Q: What does HSE03+SOC give for cubic Ca<sub>3</sub>AlO (Pm-3m)?
A: The density of states within about 0.4 eV of the Fermi level is 0.438 states/eV per atom.

Task: estimate the LDA result for tetragonal Ti<sub>2</sub>FeIr<sub>2</sub>PdAl<sub>2</sub> (P-4m2).
Answer: density of states within about 0.4 eV of the Fermi level 0.560 states/eV per atom, spin polarisation near the Fermi level 25.39 % and largest spin moment on one atom 0.740 μB

Q: What does PBEsol give for a Sc<sub>Hf</sub> center in monoclinic CaY<sub>2</sub>HfP<sub>4</sub> (P2/m) (1 in every 4 substituted)?
A: The density of states within about 0.4 eV of the Fermi level is 0.222 states/eV per atom.

Task: estimate the vdW-DF3-opt2 result for monoclinic Pd<sub>12</sub>Se<sub>15</sub>Cl (Pm).
Answer: density of states within about 0.4 eV of the Fermi level 0.547 states/eV per atom

Q: What does r2SCAN give for a neutral Mg<sub>Pd</sub> center in orthorhombic BaMg<sub>4</sub>Pd (Pmma) (24 atoms per supercell)?
A: The density of states within about 0.4 eV of the Fermi level is 0.589 states/eV per atom.

Q: What does HSE06 give for orthorhombic Ir<sub>2</sub>NiCu<sub>2</sub>Al<sub>3</sub> (Cmm2)?
A: The density of states within about 0.4 eV of the Fermi level is 0.346 states/eV per atom.

Q: What does mBEEF give for a neutral Fe<sub>Zr</sub> center in rhombohedral Zr<sub>2</sub>Fe<sub>3</sub>Ni (R-3m) (24 atoms per supercell) (remark: not the ground state)?
A: The density of states within about 0.4 eV of the Fermi level is 0.897 states/eV per atom, the spin polarisation near the Fermi level is -44.90 %, the net spin moment of the cell is 23.21 μB and the largest spin moment on one atom is 2.783 μB.

Task: estimate the HSE06 result for cubic LaPd<sub>7</sub> (Fm-3m).
Answer: density of states within about 0.4 eV of the Fermi level 0.684 states/eV per atom

Q: What does PBEsol give for a neutral Ca<sub>Pt</sub> center (12-fold site) in triclinic CaPt<sub>5</sub>Sb (P-1) (42 atoms per supercell)?
A: The density of states within about 0.4 eV of the Fermi level is 0.516 states/eV per atom.

Q: What does r2SCAN give for a neutral V<sub>Cr</sub> center in tetragonal Ti<sub>2</sub>CrRh (P4/mmm) (32 atoms per supercell)?
A: The density of states within about 0.4 eV of the Fermi level is 0.875 states/eV per atom.

Q: What does BEEF-vdW give for Mn substituting for Co (site 3 of 5) in RuCo5Ni4 (Pm) (20% Mn)?
A: The density of states within about 0.4 eV of the Fermi level is 1.208 states/eV per atom, the spin polarisation near the Fermi level is -16.04 %, the net spin moment of the cell is 12.6 μB and the largest spin moment on one atom is 3.046 μB.

Q: What does optPBE-vdW give for a B<sub>C</sub> center in orthorhombic V<sub>3</sub>GaC (Cmcm) (1 in every 6 substituted)?
A: The density of states within about 0.4 eV of the Fermi level is 0.699 states/eV per atom.

Q: What does r2SCAN give for YMn8Fe4 (I4/mmm)?
A: The density of states within about 0.4 eV of the Fermi level is 0.961 states/eV per atom, the spin polarisation near the Fermi level is -45.86 % and the largest spin moment on one atom is 3.756 μB.

Task: estimate the SCAN+rVV10 result for Cd substituting for Al in NbNiAl2 (P4/mmm) (1 in 16).
Answer: density of states within about 0.4 eV of the Fermi level 0.397 states/eV per atom

Q: What does PBEsol give for an Ag<sub>Ir</sub> center (6-fold site) in cubic Mn<sub>4</sub>Ir<sub>7</sub>Ge<sub>6</sub> (Im-3m) (1 in every 14 substituted) (remark: not the ground state)?
A: The density of states within about 0.4 eV of the Fermi level is 0.580 states/eV per atom, the spin polarisation near the Fermi level is 13.86 %, the net spin moment of the cell is 32.71 μB and the largest spin moment on one atom is 3.827 μB.

Task: estimate the r2SCAN+D3(BJ)-ATM result for CaMgCu (Pbcm).
Answer: density of states within about 0.4 eV of the Fermi level 0.477 states/eV per atom